Calculated properties

Within TASK, tetragonal Li2BeSiS4 (space group I-4, no. 82) is found to have a calculated direct–fundamental bandgap difference (TASK) of 0.00 eV.